Calculated properties

At the DFT-r2SCAN level, Ca2YIrO6 in P21/c shows a mean Bader basin volume (Ca) of 11.9 Å³, a mean Bader basin volume (Y) of 12.0 Å³, a mean Bader basin volume (Ir) of 11.2 Å³ and a mean Bader basin volume (O) of 13.5 Å³.

At the DFT-r2SCAN level, RhPd4Pt3 in Pmm2 shows a net magnetic moment of 0.49 μB per atom.